First-principles data

gas-phase insertion reaction of SiHCl with SiHCl3 giving SiHCl2SiHCl2 by PW6B95-D3(BJ)//ωB97X-D3(BJ) -> enthalpy change from reactants to products at 298 K -183.6 kJ mol⁻¹
gas-phase ligand exchange between GeH3Cl and AlH3 to form GeH4 and AlH2Cl by r2SCAN-D4//ωB97X-D3(BJ) (remark: not checked against measurements) -> enthalpy change from reactants to products at 298 K -102.0 kJ mol⁻¹
the gas-phase protolysis RuH(O)F3 + H2 → RuH2(O)F2 + HF by PBE0-D3(BJ)//ωB97X-D3(BJ) (remark: the same calculation in ωB97M-V missed its lab check on transition metals' reaction enthalpies; a species has a lower, rearranged form) -> enthalpy change from reactants to products at 298 K -51.9 kJ mol⁻¹
bimolecular gas-phase abstraction step Cl + Ta(CH3)3Cl2 → Ta(CH2)(CH3)2Cl2 + HCl by CCSD(T)//ωB97X-D3(BJ) (remark: the same calculation in ωB97M-V missed its lab check on transition metals' reaction enthalpies) -> enthalpy change from reactants to products at 298 K -20.0 kJ mol⁻¹
the gas-phase protolysis GeH(OH)3 + H2O → Ge(OH)4 + H2 by ωB97M-V//ωB97X-D3(BJ) -> enthalpy change from reactants to products at 298 K -36.5 kJ mol⁻¹, Gibbs free energy of the products relative to the reactants at 100 °C and 1 bar -19.8 kJ mol⁻¹, Gibbs free energy of the products relative to the reactants at 200 °C and 1 bar -16.0 kJ mol⁻¹, Gibbs free energy of the products relative to the reactants at 300 °C and 1 bar -12.4 kJ mol⁻¹, Gibbs free energy of the products relative to the reactants at 400 °C and 1 bar -9.2 kJ mol⁻¹
gas-phase ligand exchange between HfI4 and SiH2Cl2 to form HfHI3 and SiHCl2I by ωB97M-V//ωB97X-D3(BJ) (remark: not checked against measurements) -> enthalpy change from reactants to products at 298 K 108.9 kJ mol⁻¹, Gibbs free energy of the products relative to the reactants at 100 °C and 1 bar 97.8 kJ mol⁻¹, Gibbs free energy of the products relative to the reactants at 200 °C and 1 bar 94.1 kJ mol⁻¹, Gibbs free energy of the products relative to the reactants at 300 °C and 1 bar 90.2 kJ mol⁻¹, Gibbs free energy of the products relative to the reactants at 400 °C and 1 bar 86.1 kJ mol⁻¹
the gas-phase protolysis PtHCl(CO)2 + H2 → PtH2(CO)2 + HCl by PBE0-D3(BJ)//ωB97X-D3(BJ) (remark: the same calculation in ωB97M-V missed its lab check on transition metals' reaction enthalpies) -> enthalpy change from reactants to products at 298 K 30.0 kJ mol⁻¹
gas-phase ligand exchange In(CH3)3 + Al(N(CH3)2)3 → In(N(CH3)2)(CH3)2 + Al(N(CH3)2)2(CH3) by ωB97M-V//ωB97X-D3(BJ) (remark: not checked against measurements) -> enthalpy change from reactants to products at 298 K 36.2 kJ mol⁻¹, Gibbs free energy of the products relative to the reactants at 100 °C and 1 bar 33.9 kJ mol⁻¹, Gibbs free energy of the products relative to the reactants at 200 °C and 1 bar 33.1 kJ mol⁻¹, Gibbs free energy of the products relative to the reactants at 300 °C and 1 bar 32.4 kJ mol⁻¹, Gibbs free energy of the products relative to the reactants at 400 °C and 1 bar 31.6 kJ mol⁻¹
gas-phase ligand exchange between TaH(CH3)3Cl and SiH4 to form TaH2(CH3)3 and SiH3Cl by CCSD(T)//ωB97X-D3(BJ) (remark: not checked against measurements) -> enthalpy change from reactants to products at 298 K 99.0 kJ mol⁻¹
vapor-phase conversion of Pt(CH3)2(CO)2 into Pt(CH3)2(NH2)2(CO)2 via N2H4 oxidative addition by CCSD(T)//ωB97X-D3(BJ) (remark: the same calculation in ωB97M-V missed its lab check on transition metals' reaction enthalpies) -> enthalpy change from reactants to products at 298 K 31.7 kJ mol⁻¹
gas-phase insertion reaction of SiHCl with GaF3 giving Ga(SiHClF)F2 by PBE0-D3(BJ)//ωB97X-D3(BJ) -> enthalpy change from reactants to products at 298 K -287.4 kJ mol⁻¹
gas-phase proton-transfer reaction BBr(OH)2 + H2O → B(OH)3 + HBr by PW6B95-D3(BJ)//ωB97X-D3(BJ) -> enthalpy change from reactants to products at 298 K -53.1 kJ mol⁻¹
vapor-phase conversion of Ru(CH2CHCHCH2)(CO)2 into RuH(CH2CHCHCH2)(CH3O)(CO)2 via CH3OH oxidative addition by ωB97M-V//ωB97X-D3(BJ) (remark: this method missed its lab check on transition metals' reaction enthalpies; a species has a lower, rearranged form) -> enthalpy change from reactants to products at 298 K -0.9 kJ mol⁻¹, Gibbs free energy of the products relative to the reactants at 100 °C and 1 bar 62.5 kJ mol⁻¹, Gibbs free energy of the products relative to the reactants at 200 °C and 1 bar 79.5 kJ mol⁻¹, Gibbs free energy of the products relative to the reactants at 300 °C and 1 bar 96.4 kJ mol⁻¹, Gibbs free energy of the products relative to the reactants at 400 °C and 1 bar 113.1 kJ mol⁻¹
gas-phase proton-transfer reaction TaCl5 + CH3SH → Ta(CH3S)Cl4 + HCl by ωB97M-V//ωB97X-D3(BJ) (remark: this method missed its lab check on transition metals' reaction enthalpies) -> enthalpy change from reactants to products at 298 K 21.0 kJ mol⁻¹, Gibbs free energy of the products relative to the reactants at 100 °C and 1 bar 26.3 kJ mol⁻¹, Gibbs free energy of the products relative to the reactants at 200 °C and 1 bar 27.7 kJ mol⁻¹, Gibbs free energy of the products relative to the reactants at 300 °C and 1 bar 29.1 kJ mol⁻¹, Gibbs free energy of the products relative to the reactants at 400 °C and 1 bar 30.3 kJ mol⁻¹
gas-phase proton-transfer reaction SiHCl(CH3)2 + H2 → SiH2ClCH3 + CH4 by r2SCAN-D4//ωB97X-D3(BJ) -> enthalpy change from reactants to products at 298 K -2.8 kJ mol⁻¹
the gas-phase ligand exchange BH(CH3)2 + SiH4 → BH2CH3 + SiH3CH3 by r2SCAN-D4//ωB97X-D3(BJ) (remark: not checked against measurements) -> enthalpy change from reactants to products at 298 K 16.6 kJ mol⁻¹
the gas-phase protolysis SiH(CH3)3 + H2 → SiH2(CH3)2 + CH4 by ωB97M-V//ωB97X-D3(BJ) -> enthalpy change from reactants to products at 298 K -11.9 kJ mol⁻¹, Gibbs free energy of the products relative to the reactants at 100 °C and 1 bar -20.1 kJ mol⁻¹, Gibbs free energy of the products relative to the reactants at 200 °C and 1 bar -21.7 kJ mol⁻¹, Gibbs free energy of the products relative to the reactants at 300 °C and 1 bar -22.9 kJ mol⁻¹, Gibbs free energy of the products relative to the reactants at 400 °C and 1 bar -23.7 kJ mol⁻¹
gas-phase Ir(acac)(cod) + CH3CH2I oxidative addition yielding Ir(C2H5)(acac)(cod)I, acac: acetylacetonate, cod: 1,5-cyclooctadiene by ωB97M-V//ωB97X-D3(BJ) (remark: this method missed its lab check on transition metals' reaction enthalpies) -> enthalpy change from reactants to products at 298 K -52.5 kJ mol⁻¹, Gibbs free energy of the products relative to the reactants at 100 °C and 1 bar 22.8 kJ mol⁻¹, Gibbs free energy of the products relative to the reactants at 200 °C and 1 bar 43.2 kJ mol⁻¹, Gibbs free energy of the products relative to the reactants at 300 °C and 1 bar 63.5 kJ mol⁻¹, Gibbs free energy of the products relative to the reactants at 400 °C and 1 bar 83.7 kJ mol⁻¹
Ni(dmap)2 + CH3 → Ni(CH3N(CH3)CH2C(CH3)O)(dmap) + CH4 in the gas phase, dmap: 1-dimethylamino-2-propoxide by ωB97M-V//ωB97X-D3(BJ) (remark: this method missed its lab check on transition metals' reaction enthalpies) -> enthalpy change from reactants to products at 298 K -101.2 kJ mol⁻¹, Gibbs free energy of the products relative to the reactants at 100 °C and 1 bar -114.4 kJ mol⁻¹, Gibbs free energy of the products relative to the reactants at 200 °C and 1 bar -117.0 kJ mol⁻¹, Gibbs free energy of the products relative to the reactants at 300 °C and 1 bar -119.3 kJ mol⁻¹, Gibbs free energy of the products relative to the reactants at 400 °C and 1 bar -121.4 kJ mol⁻¹
gas-phase protolysis MoHCp2F + HF → MoCp2F2 + H2 by PBE0-D3(BJ)//ωB97X-D3(BJ) (remark: the same calculation in ωB97M-V missed its lab check on transition metals' reaction enthalpies) -> enthalpy change from reactants to products at 298 K -3.9 kJ mol⁻¹
gas-phase ligand exchange TiHCpCl2 + SiH4 → TiH2CpCl + SiH3Cl by PBE0-D3(BJ)//ωB97X-D3(BJ) (remark: not checked against measurements) -> enthalpy change from reactants to products at 298 K 108.0 kJ mol⁻¹
the gas-phase abstraction Cu(Me-amd) + NH2 → Cu(CH3NC(CH3)NCH2) + NH3, Me-amd: N,N'-dimethylacetamidinate by PBE0-D3(BJ)//ωB97X-D3(BJ) (remark: the same calculation in ωB97M-V missed its lab check on transition metals' reaction enthalpies) -> enthalpy change from reactants to products at 298 K -123.3 kJ mol⁻¹
gas-phase abstraction Nb((CH3)3CN)(N(CH3)2)3 + CH3 → Nb((CH3)3CN)(CH3NCH2)(N(CH3)2)2 + CH4 by PBE0-D3(BJ)//ωB97X-D3(BJ) (remark: the same calculation in ωB97M-V missed its lab check on transition metals' reaction enthalpies) -> enthalpy change from reactants to products at 298 K -69.7 kJ mol⁻¹
the gas-phase protolysis Mo(N(CH3)2)4 + HCOOH → Mo(N(CH3)2)3(HCOO) + HN(CH3)2 by ωB97M-V//ωB97X-D3(BJ) (remark: this method missed its lab check on transition metals' reaction enthalpies) -> enthalpy change from reactants to products at 298 K -54.9 kJ mol⁻¹, Gibbs free energy of the products relative to the reactants at 100 °C and 1 bar -55.6 kJ mol⁻¹, Gibbs free energy of the products relative to the reactants at 200 °C and 1 bar -56.5 kJ mol⁻¹, Gibbs free energy of the products relative to the reactants at 300 °C and 1 bar -57.4 kJ mol⁻¹, Gibbs free energy of the products relative to the reactants at 400 °C and 1 bar -58.3 kJ mol⁻¹